{"formula": "bare Mo(110) surface", "case": "MoO2Cl2 adsorbed on a full inhibitor layer of trimethoxy(phenyl)silane (bound by SiPh(OMe)3 → SiC9H13O3* + ½ H2; 1.3 per nm²), less one molecule per cell,, in-plane cell area 1.54 nm²", "xc": "optB88-vdW//r2SCAN+rVV10", "remark": "not checked against measurements", "adsorption energy of the intact molecule, negative when bound [eV]": -4.93}
{"formula": "β-Si3N4(0001) surface terminated with 6.0 OH nm⁻² and 6.0 NH nm⁻²", "case": "bis(ethylcyclopentadienyl)ruthenium adsorbed, in-plane cell area 1.50 nm²", "xc": "ωB97M-V//r2SCAN+rVV10", "remark": "not checked against measurements; the slab has a lower form", "adsorption energy of the intact molecule, negative when bound [eV]": -0.98}
{"formula": "clean TiN(100)", "case": "(2,4-dimethylpentadienyl)(ethylcyclopentadienyl)ruthenium adsorbed on a full inhibitor layer of trimethoxy(propyl)silane (bound by Si(nPr)(OMe)3 → SiC5H13O2* + CH3O*; 1.7 per nm²), less one molecule per cell,, in-plane cell area 1.78 nm²", "xc": "optB88-vdW//r2SCAN+rVV10", "remark": "not checked against measurements; its electronic state is in doubt", "adsorption energy of the intact molecule, negative when bound [eV]": -1.19}
{"formula": "amorphous Al2O3 with 7.2 OH/nm²", "case": "MoCl5 adsorbed on a full inhibitor layer of benzenethiol (bound by PhSH + OH* → C6H5S* + H2O; 2.7 per nm²), in-plane cell area 1.11 nm²", "xc": "optB88-vdW//r2SCAN+rVV10", "remark": "not checked against measurements; one patch of a glass that a learned potential made; the slab has a lower form", "adsorption energy of the intact molecule, negative when bound [eV]": -1.79}
{"formula": "bare Ru(0001) surface", "case": "bis(ethylcyclopentadienyl)ruthenium adsorbed on a full inhibitor layer of butylamine (bound by BuNH2 → C4H10N* + ½ H2; 2.5 per nm²), less one molecule per cell,, in-plane cell area 1.57 nm²", "xc": "r2SCAN+rVV10", "remark": "not checked against measurements", "adsorption energy of the intact molecule, negative when bound [eV]": -1.57}
{"formula": "bare W(110) surface", "case": "Mo(C6H6)2 adsorbed, in-plane cell area 1.13 nm²", "xc": "RPBE//r2SCAN+rVV10", "remark": "not checked against measurements; a structure isn't fully relaxed; crowded by its periodic images; the adsorbed molecule has a nearly broken bond", "adsorption energy of the intact molecule, negative when bound [eV]": -1.68}
{"formula": "amorphous SiO2 with 4.1 OH/nm²", "case": "bis(ethylcyclopentadienyl)ruthenium adsorbed on a full inhibitor layer of 1,3-diisopropylimidazol-2-ylidene (bound by IiPr + H* → C9H17N2*; 0.7 per nm²), in-plane cell area 1.45 nm²", "xc": "optB88-vdW//r2SCAN+rVV10", "remark": "not checked against measurements; one patch of a glass that a learned potential made; the slab has a lower form", "adsorption energy of the intact molecule, negative when bound [eV]": -1.16}
{"formula": "amorphous HfO2 with 6.7 OH/nm²", "case": "methoxytrimethylsilane adsorbed, in-plane cell area 1.19 nm²", "xc": "rev-vdW-DF2//r2SCAN+rVV10", "remark": "not checked against measurements; one patch of a glass that a learned potential made", "adsorption energy of the intact molecule, negative when bound [eV]": -1.05}
{"formula": "amorphous Ta2O5 with 4.7 OH/nm²", "case": "HfCl4 adsorbed on a full inhibitor layer of butylphosphonic acid (bound by BuPO3H2 + OH* → PC4H10O3* + H2O; 4.7 per nm²), less one molecule per cell,, in-plane cell area 1.27 nm²", "xc": "rev-vdW-DF2//r2SCAN+rVV10", "remark": "not checked against measurements; includes a rearrangement of the surface; one patch of a glass that a learned potential made; the reference layer relaxed to a lower form; the slab has a lower form", "adsorption energy of the intact molecule, negative when bound [eV]": -1.36}
{"formula": "amorphous TiO2 with 4.1 OH/nm²", "case": "H2O adsorbed on a full inhibitor layer of acetic acid (bound by AcOH + OH* → C2H3O2* + H2O; 4.1 per nm²), in-plane cell area 1.46 nm²", "xc": "optB88-vdW//r2SCAN+rVV10", "remark": "r2SCAN+rVV10 missed its lab check on layers' densities and losses; includes a rearrangement of the surface; one patch of a glass that a learned potential made", "adsorption energy of the intact molecule, negative when bound [eV]": -0.68}
{"formula": "Si(100)-(2×1), with one H on each dimer atom, carrying the product of Mo(CO)6 → Mo(CO)5* + CO", "case": "H2 adsorbed, in-plane cell area 1.18 nm²", "xc": "HSE06-D3(BJ)//r2SCAN+rVV10", "remark": "not checked against measurements", "adsorption energy of the intact molecule, negative when bound [eV]": -0.09}
{"formula": "bare Cu(111) surface", "case": "tetrakis(dimethylamido)hafnium adsorbed on a full inhibitor layer of hexanethiol (bound by HexSH → C6H13S* + ½ H2; 6.1 per nm²), in-plane cell area 1.48 nm²", "xc": "optB88-vdW//r2SCAN+rVV10", "remark": "not checked against measurements", "adsorption energy of the intact molecule, negative when bound [eV]": -0.63}